Calculated properties

Calculations on ThGeTe in #139 with PBEsol yield a cell volume per atom of 26 Å^3/atom.